First-principles data

r2SCAN run on Ni2PdZn8 in #12 finished: states at the Fermi level per eV per atom of its element (Ni 3d) = 0.34, states at the Fermi level per eV per atom of its element (Pd 4d) = 0.12, states at the Fermi level per eV per atom of its element (Zn 3d) = 0.006
r2SCAN run on BiNbSe2 in #166 finished: states at the Fermi level per eV per atom of its element (Bi 6s) = 0.024, states at the Fermi level per eV per atom of its element (Bi 6p) = 0.58, states at the Fermi level per eV per atom of its element (Nb 4d) = 1.09, states at the Fermi level per eV per atom of its element (Se 4p) = 0.18
r2SCAN run on Sc4Pb2N in I4/mmm finished: states at the Fermi level per eV per atom of its element (Sc 3d) = 1.04, states at the Fermi level per eV per atom of its element (Pb 6s) = 0.008, states at the Fermi level per eV per atom of its element (Pb 6p) = 0.098, states at the Fermi level per eV per atom of its element (N 2p) = 0.028
r2SCAN run on Y3Ag2Au in #164 finished: states at the Fermi level per eV per atom of its element (Y 4d) = 0.77, states at the Fermi level per eV per atom of its element (Ag 4d) = 0.052, states at the Fermi level per eV per atom of its element (Au 5d) = 0.092
r2SCAN+rVV10 run on TaNi2Se6 in #12 finished: states at the Fermi level per eV per atom of its element (Ni 3d) = 0.36, states at the Fermi level per eV per atom of its element (Ta 5d) = 0.47, states at the Fermi level per eV per atom of its element (Se 4p) = 0.30
r2SCAN run on NbWMo14 in P4/mmm finished: states at the Fermi level per eV per atom of its element (Nb 4d) = 0.34, states at the Fermi level per eV per atom of its element (W 5d) = 0.32, states at the Fermi level per eV per atom of its element (Mo 4d) = 0.40
r2SCAN run on V6AlSn in #200 finished: states at the Fermi level per eV per atom of its element (V 3d) = 0.90, states at the Fermi level per eV per atom of its element (Al 3p) = 0.28, states at the Fermi level per eV per atom of its element (Sn 5s) = 0.023, states at the Fermi level per eV per atom of its element (Sn 5p) = 0.18
r2SCAN+U run on Cs2ScV3F12 in #166 finished: states at the Fermi level per eV per atom of its element (Sc 3d) = 0.002, states at the Fermi level per eV per atom of its element (V 3d) = 0.56, states at the Fermi level per eV per atom of its element (F 2p) = 0.018
r2SCAN run on SrRh3B2 in P6/mmm finished: states at the Fermi level per eV per atom of its element (Sr 4d) = 0.099, states at the Fermi level per eV per atom of its element (Rh 4d) = 0.23, states at the Fermi level per eV per atom of its element (B 2p) = 0.13
r2SCAN run on Sr2Pd3Ge in #166 finished: states at the Fermi level per eV per atom of its element (Sr 4d) = 0.40, states at the Fermi level per eV per atom of its element (Pd 4d) = 0.22, states at the Fermi level per eV per atom of its element (Ge 4s) = 0.13, states at the Fermi level per eV per atom of its element (Ge 4p) = 0.32
r2SCAN run on Ta6MnGa2 in P-62m finished: states at the Fermi level per eV per atom of its element (Ta 5d) = 0.59, states at the Fermi level per eV per atom of its element (Mn 3d) = 0.62, states at the Fermi level per eV per atom of its element (Ga 4s) = 0.006, states at the Fermi level per eV per atom of its element (Ga 4p) = 0.12
r2SCAN+rVV10 run on Y4GaPTe2 in #10 finished: states at the Fermi level per eV per atom of its element (Y 4d) = 0.31, states at the Fermi level per eV per atom of its element (Ga 4s) = 0.002, states at the Fermi level per eV per atom of its element (Ga 4p) = 0.39, states at the Fermi level per eV per atom of its element (P 3p) = 0.034, states at the Fermi level per eV per atom of its element (Te 5s) = 0.001, states at the Fermi level per eV per atom of its element (Te 5p) = 0.061